First-principles data

HSE06 run on silver atom replacing molybdenum in a free-standing 2H-MoTe2 monolayer (remark: such sites, shapes and spins missed their lab check) finished: distance from the Ag atom to its nearest neighbour, Te (charge +1) = 2.69 Å, Bader charge of the Ag atom (charge +1) = 0.01 e, distance from the Ag atom to its nearest neighbour, Te (charge 0) = 2.82 Å, Bader charge of the Ag atom (charge 0) = 0.09 e, distance from the Ag atom to its nearest neighbour, Te (charge -1) = 2.75 Å, Bader charge of the Ag atom (charge -1) = 0.06 e
HSE06 run on zinc-blende CdTe (F-43m), Ag on Cd's site finished: distance from the Ag atom to its nearest neighbour, Te (charge 0) = 2.76 Å, displacement of the Ag atom from the lattice site (charge 0) = 0.01 Å, distance from the Ag atom to its nearest neighbour, Te (charge -1) = 2.77 Å, displacement of the Ag atom from the lattice site (charge -1) = 0.00 Å
r²SCAN+rVV10 run on ordered Mg0.75Cd0.25Te (P-43m, #215), Ag_Mg center, alloy with an ordered atomic arrangement finished: distance from the Ag atom to its nearest neighbour, Te (charge 0) = 2.77 Å, displacement of the Ag atom from the lattice site (charge 0) = 0.02 Å, distance from the Ag atom to its nearest neighbour, Te (charge -1) = 2.79 Å, displacement of the Ag atom from the lattice site (charge -1) = 0.01 Å